First-principles data

hexagonal lanthanum(III) oxide, Sn diffusing interstitially, path: the lowest for long-range travel within one plane, charge +4 by PBEsol (remark: a rival form or path lies close; not checked against measurements) -> ΔV_m (> 0 if the migration barrier rises under compression) 11.0 Å^3, strain derivative of the migration barrier for biaxial strain in the (001) plane (tensile positive) 36 meV/%, minimum strain derivative of the migration barrier over orientations, uniaxial stress along [100] (tensile strain positive) -26 meV/%, highest change in migration barrier per unit tensile strain over all orientations, uniaxial stress along [100] 26 meV/%
β-silicon carbide, N diffusing interstitially, path: the lowest for long-range travel, charge 0 by HSE06 (remark: a rival form or path lies close; not checked against measurements) -> ΔV_m (> 0 if the migration barrier rises under compression) -3.2 Å^3, rate of change of the diffusion barrier with equibiaxial tensile strain in the (001) plane, lowest value over orientations -67 meV/%, maximum ∂E_m/∂ε_biax over orientations, (001) plane, tensile strain positive 321 meV/%, minimum strain derivative of the migration barrier over orientations, uniaxial stress along [110] (tensile strain positive) -45 meV/%, highest change in migration barrier per unit tensile strain over all orientations, uniaxial stress along [110] 248 meV/%
C54-titanium disilicide, migration of the Ta_Ti–V_Ti pair, path: the lowest for long-range travel by RPBE (remark: a rival form or path lies close; not checked against measurements) -> ΔV_m (> 0 if the migration barrier rises under compression) 10.4 Å^3, strain derivative of the migration barrier for biaxial strain in the (001) plane (tensile positive) -128 meV/%, strain derivative of the migration barrier for uniaxial stress along [100] (tensile strain positive) -29 meV/%
bcc molybdenum, migration of the Cr_Mo–V_Mo pair, path: the lowest for long-range travel by RPBE (remark: a rival form or path lies close; the same calculation in PBEsol missed its lab check) -> ΔV_m (> 0 if the migration barrier rises under compression) 0.3 Å^3, rate of change of the diffusion barrier with equibiaxial tensile strain in the (110) plane, lowest value over orientations -47 meV/%, maximum ∂E_m/∂ε_biax over orientations, (110) plane, tensile strain positive 37 meV/%, minimum strain derivative of the migration barrier over orientations, uniaxial stress along [100] (tensile strain positive) -3 meV/%, highest change in migration barrier per unit tensile strain over all orientations, uniaxial stress along [100] -2 meV/%
HfZrO4 (Pc), H migration by the interstitial mechanism, an ordered alloy, path: the lowest for long-range travel along one line, charge -1 by HSE06 (remark: a rival form or path lies close; not checked against measurements) -> ΔV_m (> 0 if the migration barrier rises under compression) -1.7 Å^3, strain derivative of the migration barrier for biaxial strain in the (001) plane (tensile positive) 112 meV/%, strain derivative of the migration barrier for uniaxial stress along [100] (tensile strain positive) -11 meV/%
Rh (Fm-3m), Cu migration by the vacancy mechanism, path: the lowest for long-range travel, on Rh's site, paired with a vacancy of Rh by PBEsol (remark: a rival form or path lies close; this method missed its lab check) -> ΔV_m (> 0 if the migration barrier rises under compression) 1.9 Å^3, rate of change of the diffusion barrier with equibiaxial tensile strain in the (111) plane, lowest value over orientations -66 meV/%, maximum ∂E_m/∂ε_biax over orientations, (111) plane, tensile strain positive -48 meV/%, minimum strain derivative of the migration barrier over orientations, uniaxial stress along [100] (tensile strain positive) -113 meV/%, highest change in migration barrier per unit tensile strain over all orientations, uniaxial stress along [100] 36 meV/%
orthorhombic nickel monosilicide (Pnma, orthorhombic), migration of the Zn_Ni–V_Ni pair, path: the lowest for long-range travel along one line by RPBE (remark: a rival form or path lies close; not checked against measurements) -> ΔV_m (> 0 if the migration barrier rises under compression) 9.5 Å^3, strain derivative of the migration barrier for biaxial strain in the (001) plane (tensile positive) 80 meV/%, strain derivative of the migration barrier for uniaxial stress along [100] (tensile strain positive) -59 meV/%
carbon (C) (Fd-3m, cubic), migration of the B_C–V_C pair, path: the lowest for long-range travel, charge -1 by PBEsol (remark: the same calculation in r2SCAN missed its lab check) -> ΔV_m (> 0 if the migration barrier rises under compression) -0.7 Å^3, rate of change of the diffusion barrier with equibiaxial tensile strain in the (001) plane, lowest value over orientations 16 meV/%, maximum ∂E_m/∂ε_biax over orientations, (001) plane, tensile strain positive 62 meV/%, minimum strain derivative of the migration barrier over orientations, uniaxial stress along [110] (tensile strain positive) -122 meV/%, highest change in migration barrier per unit tensile strain over all orientations, uniaxial stress along [110] 183 meV/%
fcc iridium (Fm-3m, cubic), migration of the Al_Ir–V_Ir pair, path: the lowest for long-range travel by PBEsol (remark: this method missed its lab check) -> ΔV_m (> 0 if the migration barrier rises under compression) 2.2 Å^3, rate of change of the diffusion barrier with equibiaxial tensile strain in the (111) plane, lowest value over orientations -144 meV/%, maximum ∂E_m/∂ε_biax over orientations, (111) plane, tensile strain positive -54 meV/%, minimum strain derivative of the migration barrier over orientations, uniaxial stress along [100] (tensile strain positive) -144 meV/%, highest change in migration barrier per unit tensile strain over all orientations, uniaxial stress along [100] 38 meV/%
beta-Si3N4 (P63/m), O migration by the interstitial mechanism, path: the lowest for long-range travel along one line, charge -2 by PBEsol (remark: a rival form or path lies close; not checked against measurements) -> ΔV_m (> 0 if the migration barrier rises under compression) -2.1 Å^3, strain derivative of the migration barrier for biaxial strain in the (001) plane (tensile positive) 99 meV/%, minimum strain derivative of the migration barrier over orientations, uniaxial stress along [100] (tensile strain positive) -24 meV/%, highest change in migration barrier per unit tensile strain over all orientations, uniaxial stress along [100] 60 meV/%
m-zirconium oxide, migration of the Ge_Zr–V_Zr pair, path: the lowest for long-range travel along one line, charge -4 by r²SCAN (remark: a rival form or path lies close; not checked against measurements) -> ΔV_m (> 0 if the migration barrier rises under compression) -3.6 Å^3, strain derivative of the migration barrier for biaxial strain in the (001) plane (tensile positive) 232 meV/%, strain derivative of the migration barrier for uniaxial stress along [100] (tensile strain positive) 120 meV/%
bixbyite indium sesquioxide (Ia-3, cubic), B diffusing interstitially, path: the lowest for long-range travel, charge +3 by HSE06 (remark: a rival form or path lies close; not checked against measurements) -> ΔV_m (> 0 if the migration barrier rises under compression) -1.2 Å^3, rate of change of the diffusion barrier with equibiaxial tensile strain in the (001) plane, lowest value over orientations -85 meV/%, maximum ∂E_m/∂ε_biax over orientations, (001) plane, tensile strain positive 81 meV/%, minimum strain derivative of the migration barrier over orientations, uniaxial stress along [110] (tensile strain positive) -51 meV/%, highest change in migration barrier per unit tensile strain over all orientations, uniaxial stress along [110] 106 meV/%
alpha-gallium(III) nitride, migration of the O_N–V_N pair, path: the lowest for long-range travel within one plane, charge +2 by HSE06 (remark: the pair may not be bound; a rival form or path lies close; not checked against measurements) -> ΔV_m (> 0 if the migration barrier rises under compression) 6.8 Å^3, strain derivative of the migration barrier for biaxial strain in the (001) plane (tensile positive) -96 meV/%, minimum strain derivative of the migration barrier over orientations, uniaxial stress along [100] (tensile strain positive) -35 meV/%, highest change in migration barrier per unit tensile strain over all orientations, uniaxial stress along [100] -31 meV/%
β-gallia (C2/m, monoclinic), S diffusing interstitially, path: the lowest for long-range travel along one line, charge +2 by r²SCAN (remark: a rival form or path lies close; not checked against measurements) -> ΔV_m (> 0 if the migration barrier rises under compression) -4.1 Å^3, strain derivative of the migration barrier for biaxial strain in the (001) plane (tensile positive) 159 meV/%, strain derivative of the migration barrier for uniaxial stress along [100] (tensile strain positive) 63 meV/%
diamond cubic silicon, migration of the C_Si–V_Si pair, path: the lowest for long-range travel, charge 0 by r²SCAN (remark: a change of spin could lower the barrier; a rival form or path lies close; this method missed its lab check) -> ΔV_m (> 0 if the migration barrier rises under compression) 2.7 Å^3, rate of change of the diffusion barrier with equibiaxial tensile strain in the (001) plane, lowest value over orientations -132 meV/%, maximum ∂E_m/∂ε_biax over orientations, (001) plane, tensile strain positive 51 meV/%, minimum strain derivative of the migration barrier over orientations, uniaxial stress along [110] (tensile strain positive) -151 meV/%, highest change in migration barrier per unit tensile strain over all orientations, uniaxial stress along [110] 45 meV/%
monoclinic hafnium dioxide (P2_1/c, monoclinic), migration of the F_O–V_O pair, path: the lowest for long-range travel within one plane, charge +3 by HSE06 (remark: the pair may not be bound; a rival form or path lies close; not checked against measurements) -> ΔV_m (> 0 if the migration barrier rises under compression) -2.2 Å^3, strain derivative of the migration barrier for biaxial strain in the (001) plane (tensile positive) 7 meV/%, strain derivative of the migration barrier for uniaxial stress along [100] (tensile strain positive) 3 meV/%